According to r²SCAN-D4/SMD//B3LYP-D4, H3PO4-facilitated water attack on cluster-modeled SiGe (SiH(GeH3)2-OH) with Si-O bond rupture in an aqueous medium (3 further explicit waters, etchant at 1 mol/L, associative path) (remark: this method missed its lab check; in ωB97M-V/SMD it lies below a neighboring minimum, so is no barrier from that side) has a relative Gibbs energy of TS2 (Si-O cleavage and H transfer, 25 °C, separated reactants = 0) of 61.3 kJ mol⁻¹.
At the LC-ωPBE-D3(BJ)/SMD//B3LYP-D4 level, H3PO4-mediated Si–N bond cleavage in the Si(OH)3-NHSi(OH)3 cluster model of SiN_x in water (3 further explicit waters, etchant at 1 mol/L, associative path) (remark: this method missed its lab check; in ωB97M-V/SMD it lies below a neighboring minimum, so is no barrier from that side) shows a relative free energy of the second transition structure (H transfer) at 25 °C, with the sum of the isolated reactants set to zero of 9.6 kJ mol⁻¹.
According to PBE0-D3(BJ)/SMD//B3LYP-D4, aqueous Sn-O scission with H3PO4 as the etching species (Sn(OH)3-OSn(OH)3 cluster for SnO2) (4 further explicit waters, etchant at 1 mol/L, a path on which the metal first binds the new group) (remark: this method missed its lab check; no saddle was found, so a constrained structure stands in for it; includes the metal's uptake of water; the metal may hold too few waters; forms with a further bridge, which can be much lower, were left out) has a ΔG of TS2 vs. separated reactants (Sn–O cleavage, 25 °C) of -70.1 kJ mol⁻¹.
According to ωB97M-V/C-PCM//B3LYP-D4, the aqueous cleavage of the Si-O bond of Si-OH at a corner of the cube Si8O12, whose other corners bear H (a cluster model of SiO2) by water (3 further explicit waters, in pure water, associative path) (remark: this method missed its lab check; in ωB97M-V/SMD it lies below a neighboring minimum, so is no barrier from that side) has a free energy at 25 °C of the second activated complex (2 hydrogen transfers) relative to the sum of the individual reactant free energies of 99.9 kJ mol⁻¹ and a ΔG‡ of TS3 (step with 2 H transfers) with respect to the separated reactants at 25 °C of 97.8 kJ mol⁻¹.
At the LC-ωPBE-D3(BJ)/SMD//B3LYP-D4 level, the aqueous cleavage of the Si-O bond of SiF-O at a bridgehead of the cage Si(OSiH2O)3SiH (a cluster model of SiO2) by HF with H3O⁺ (3 further explicit waters, etchant at 1 mol/L, its parts already together, associative path) (remark: this method missed its lab check; in ωB97M-V/SMD it lies below a neighboring minimum, so is no barrier from that side) shows a relative free energy of the second transition structure (H transfer) at 25 °C, with the sum of the isolated reactants set to zero of 50.8 kJ mol⁻¹ and a ΔG(TS3, Si–O cleavage) vs. separated reactants at 25 °C of 53.6 kJ mol⁻¹.
At the LC-ωPBE-D3(BJ)/SMD//B3LYP-D4 level, Si–Sn bond oxidation in SiH3-SnH3 (SiGeSn model cluster) by aqueous HO2⁻ (3 further explicit waters, etchant at 1 mol/L, multistep oxidation) (remark: this method missed its lab check; no saddle was found, so a constrained structure stands in for it; in ωB97M-V/SMD it lies below a neighboring minimum, so is no barrier from that side) shows a ΔG of TS2 vs. separated reactants (Si–Sn cleavage, 25 °C) of 26.2 kJ mol⁻¹.
At the ωB97M-V/SMD//B3LYP-D4 level, aqueous In-P scission with HF as the etching species (InCl2(H2O)-PH2 cluster for InP) (3 further explicit waters, etchant at 1 mol/L, a path on which the metal first binds the new group) (remark: this method missed its lab check; no saddle was found, so a constrained structure stands in for it; includes the metal's uptake of water; the metal may hold too few waters) shows a G(TS2) − ΣG(isolated reactants) for the In–F bond-forming step at 25 °C of 51.3 kJ mol⁻¹.
At the ωB97M-V/C-PCM//B3LYP-D4 level, the aqueous cleavage of the Ti-O bond of Ti(OSiH3)2(OH)-OSiH3 (a cluster model of a silicate of Ti) by H3PO4 (3 further explicit waters, etchant at 1 mol/L, a path on which the metal first binds the new group) (remark: this method missed its lab check; in ωB97M-V/SMD it lies below a neighboring minimum, so is no barrier from that side; includes the metal's uptake of water; the metal may hold too few waters; forms with a further bridge, which can be much lower, were left out) shows a relative free energy of the second transition structure (H transfer) at 25 °C, with the sum of the isolated reactants set to zero of -20.3 kJ mol⁻¹.
At the ωB97M-V/C-PCM//B3LYP-D4 level, the wet-etch step in which HF and H3O⁺ in water jointly break the W-O bond of the WO3 cluster model WO2(OH)-OWO2OH (3 further explicit waters, etchant at 1 mol/L, its parts already together, a path on which the metal first binds the new group) (remark: this method missed its lab check; no saddle was found, so a constrained structure stands in for it; includes the metal's uptake of water; the metal may hold too few waters; forms with a further bridge, which can be much lower, were left out) shows a ΔG of TS2 vs. separated reactants (W–O cleavage, 25 °C) of -27.9 kJ mol⁻¹.
According to LC-ωPBE-D3(BJ)/SMD//B3LYP-D4, the aqueous cleavage of the In-As bond of In(OH)2(H2O)-AsH2 (a cluster model of InAs) by acid hydrolysis with H3O⁺ (6 further explicit waters, etchant at 1 mol/L, hydrolysis) (remark: this method missed its lab check; the vibrations don't confirm a saddle; includes the metal's uptake of water; the metal may hold too few waters) has a ΔG of TS2 vs. separated reactants (In–As cleavage, 25 °C) of 3.9 kJ mol⁻¹.
At the r²SCAN-D4/SMD//B3LYP-D4 level, acid hydrolysis of the B-O bond in B(OH)2-OSi(OH)3 (a borosilicate glass cluster model) with H3O⁺ in aqueous solution (4 further explicit waters, etchant at 1 mol/L, associative path) (remark: this method missed its lab check; in ωB97M-V/SMD it lies below a neighboring minimum, so is no barrier from that side; probably too high, as the hydronium must stay beside the bond) shows a relative free energy of the second transition structure (H transfer) at 25 °C, with the sum of the isolated reactants set to zero of 52.2 kJ mol⁻¹.